Calculated properties

| formula | case | method | remark | core-level C 1s binding-energy shift (relative to C bonded to H and 2 C in gaseous PhSH, 1.39 and 1.40 Å from its heavy neighbours) [eV] | initial-state part of the C 1s shift (relative to C bonded to H and 2 C in gaseous PhSH, 1.39 and 1.40 Å from its heavy neighbours) [eV] | final-state (screening) part of the C 1s shift (relative to C bonded to H and 2 C in gaseous PhSH, 1.39 and 1.40 Å from its heavy neighbours) [eV] |
|---|---|---|---|---|---|---|
| hydroxylated α-cristobalite SiO$_2$(101) (single silanols, 4.9 OH/nm²) | C atom (in a molecule with no bond to the surface; bonded to H and 2 C; one of 5 alike) of intact adsorbed PhSH, θ = 0.61 nm⁻² | r2SCAN ΔSCF on r2SCAN+rVV10 geometries | not checked against measurements | -0.11 | 0.55 | -0.66 |